Computed values

Calculations on monoclinic NaSbS<sub>2</sub> with r2SCAN yield an electron mass (at 3° from a) of 0.26 m_e, an electron mass (along b) of 0.37 m_e and an electron mass (at 3° from the normal to the ab plane) of 5.2 m_e.
With r²SCAN+rVV10, we obtain for MgRa<sub>2</sub>P<sub>2</sub> [#36] an electron mass (along c) of 0.19 m_e, an electron mass (along b) of 0.23 m_e and an electron mass (along a) of 0.29 m_e.
With r²SCAN+rVV10, we obtain for Cs3BeCl5 [I4/mcm] an electron mass (in the ab plane) of 0.40 m_e and an electron mass (along c) of 0.39 m_e.
Calculations on Rh2SeSBr2 [Cm] with r²SCAN+rVV10 yield an electron mass (along c) of 0.24 m_e, an electron mass (along b) of 0.83 m_e and an electron mass (normal to the bc plane) of 1.4 m_e.
With r²SCAN+U+rVV10, we obtain for MnGeO<sub>2</sub>Br [#11] an electron mass (at 2° from a) of 1.5 m_e, an electron mass (along b) of 5.5 m_e and an electron mass (at 2° from the normal to the ab plane) of 14 m_e.
Calculations on MoMnN<sub>2</sub> [#194] with r2SCAN yield an electron mass (in the ab plane) of 0.90 m_e and an electron mass (along c) of 0.56 m_e.
Calculations on Pb2Cu3B4O11 [P2/c] with r2SCAN yield an electron mass (along b) of 25 m_e and an electron mass (at 3° from c) of 32 m_e.
With r2SCAN, we obtain for Li2PdF6 [P42/mnm] an electron mass (in the ab plane) of 1.8 m_e.
Calculations on V<sub>2</sub>Bi<sub>24</sub>O<sub>41</sub> [#16] with r2SCAN yield an electron mass (along c) of 0.36 m_e, an electron mass (along a) of 1.6 m_e and an electron mass (along b) of 2.4 m_e.
Calculations on (C<sub>4</sub>H<sub>4</sub>N<sub>2</sub>)(C<sub>6</sub>H<sub>2</sub>O<sub>2</sub>F<sub>4</sub>) [#2] with r²SCAN+rVV10 yield an electron mass (along a) of 2.8 m_e.
Calculations on CaMnB2O5 [P21/c] with r²SCAN+U yield an electron mass (along b) of 0.50 m_e, an electron mass (at 8° from c) of 0.53 m_e and an electron mass (at 8° from the normal to the bc plane) of 0.62 m_e.
With r²SCAN+rVV10, we obtain for ThLiCsTe<sub>3</sub> [#63] an electron mass (along a) of 0.40 m_e, an electron mass (along c) of 1.4 m_e and an electron mass (along b) of 1.5 m_e.
Calculations on MnIn2Cl2F2 [C2/m] with r²SCAN+U+rVV10 yield an electron mass (along b) of 0.26 m_e, an electron mass (at 14° from [10−1]) of 0.51 m_e and an electron mass (at 18° from [101]) of 1.2 m_e.
With r²SCAN+U, we obtain for VTi<sub>3</sub>Li<sub>3</sub>O<sub>8</sub> [#12] an electron mass (at 5° from a) of 1.4 m_e, an electron mass (along b) of 3.2 m_e and an electron mass (at 5° from the normal to the ab plane) of 5.9 m_e.
Calculations on Na<sub>2</sub>Ba<sub>6</sub>Nb<sub>2</sub>O<sub>17</sub>P<sub>2</sub> [#164] with r2SCAN yield an electron mass (in the ab plane) of 1.5 m_e.
With r²SCAN+rVV10, we obtain for CaYBiSe4 [P2/m] an electron mass (along b) of 0.30 m_e, an electron mass (along [101]) of 0.34 m_e and an electron mass (along [10−1]) of 12 m_e.
With r2SCAN, we obtain for SbB<sub>3</sub>O<sub>6</sub> [#5] an electron mass (at 4° from the normal to the ab plane) of 0.61 m_e, an electron mass (at 4° from a) of 1.1 m_e and an electron mass (along b) of 1.3 m_e.
With r²SCAN+rVV10, we obtain for Cs2TlP [Imm2] an electron mass (along a) of 0.55 m_e, an electron mass (along c) of 0.80 m_e and an electron mass (along b) of 2.0 m_e.
With r2SCAN, we obtain for Ga<sub>5</sub>CuSe<sub>8</sub> [#111] an electron mass (in the ab plane) of 0.16 m_e and an electron mass (along c) of 0.18 m_e.
Calculations on AuBa<sub>2</sub>O<sub>2</sub>Br [#166] with r²SCAN+rVV10 yield an electron mass (in the ab plane) of 0.50 m_e and an electron mass (along c) of 3.1 m_e.
Calculations on C<sub>11</sub>H<sub>11</sub>NO<sub>4</sub> [#2] with r²SCAN+rVV10 yield an electron mass (at 15° from the normal to the ab plane) of 13 m_e and an electron mass (at 6° from a) of 19 m_e.
With r²SCAN+rVV10, we obtain for IF<sub>3</sub> [#62] an electron mass (along b) of 0.73 m_e, an electron mass (along a) of 1.9 m_e and an electron mass (along c) of 1.9 m_e.
With r²SCAN+rVV10, we obtain for MgCuLaTe<sub>3</sub> [#11] an electron mass (at 4° from a) of 0.28 m_e, an electron mass (along b) of 0.42 m_e and an electron mass (at 4° from the normal to the ab plane) of 1.1 m_e.
With r²SCAN+U+rVV10, we obtain for CoAgRbBr<sub>4</sub> [#11] an electron mass (at 2° from c) of 4.7 m_e, an electron mass (along b) of 25 m_e and an electron mass (at 2° from the normal to the bc plane) of 40 m_e.